## bare Cu(111), pinacolborane adsorbed, 0.88 nm² cell
RPBE//r2SCAN+rVV10 results
remark: not checked against measurements
molecular adsorption energy, E(surface + molecule) − E(surface) − E(molecule): 0.62 eV

## thermal ALD of Ir on Ir(111) from Ir(Me-amd)(CO)2, then AlH3(N(CH3)3), doses: 10 Pa for 2 s then 100 Pa for 10 s, with 5 s purges, Me-amd: N,N'-dimethylacetamidinate
a mean-field microkinetic model on RPBE//rev-vdW-DF2 (worse than guessing on published processes) results
remark: this model missed its lab check; the model has no sink for the precursor's carbon, so any that stays limits growth; no growth of Ir, with solid AlN favoured; that may be false, as this functional puts deposition too far uphill; not yet steady
net Ir atom uptake per ALD cycle at 100 °C: 0.0081 atoms/nm²

## organosilicate glass (SiCOH) with CH2 as a quarter of its bridges (modelled as Si32C16O48H32), reaction Si-C + H2 → Si-H + H-C of one molecule with one Si-C bond, mean over 3 typical bonds
PBE0-D3(BJ) on r2SCAN+rVV10 geometries results
remark: barely checked against measurements; the glass is a bond-switching model; probably about 0.2 eV too low, to judge by coupled cluster on molecules
ETS (vs. free gas + empty glass): 2.95 eV
activation energy relative to the molecule's lowest-energy state next to the bond: 3.06 eV

## amorphous InGaO_x (In/Ga = 2/1), In atom (neighbours O at 2.10, 2.14, 2.17, 2.19, 2.22 and 2.46 Å; nearest metal In at 3.15 Å; 2.83 Å from the defect) at interstitial H (charge +1; as a hydroxyl; nearest metals Ga at 2.5 Å, Ga at 2.6 Å, In at 2.7 Å, In at 2.8 Å and In at 2.9 Å)
r2SCAN ΔSCF results
remark: not checked against measurements; a learned potential made the glass; without the cell's charged background, about 0.2 eV higher per unit of positive charge
ΔEB(In 3d) with respect to the pristine-film In average: 0.35 eV